First-principles data

## Si0.5Ge0.5(100)-(2×1) slab whose dimer atoms each carry one Cl, surface Ge atom (bonded to Cl and 2 Ge, and to F of the adsorbate; 2.1 Å below the adsorbate-free surface's top heavy atom) beside reacted XeF2 (split into Xe (with no bond to the surface), F (on Ge and Si) and F (on Si)), at a coverage of 0.82/nm²
HSE06 ΔSCF on r²SCAN+rVV10 geometries results
remark: its lab check passed, but had no case like this; one random arrangement of the alloy; a 3p hole stands in for the 3d one; other products may be lower
Ge 3d5/2 BE (vs. E_vac of the adsorbate-free surface, one-point calibration to experiment): 36.93 eV
XPS chemical shift of Ge 3d5/2 from the substrate component: 1.82 eV

## reaction Hf(N(CH3)2)3(Cp)* → Hf(N(CH3)2)3* + (Cp)* on Si-terminated HfSi(210) (axes b < c < a)
harmonic transition-state theory on RPBE//rev-vdW-DF2 results
remark: DFT didn't follow the whole path; the reactant is unbound in this method, so this means little
log10 kf(200 °C) in s⁻¹: 6.4
log10 kf(300 °C) in s⁻¹: 7.5
log10 kf(400 °C) in s⁻¹: 8.3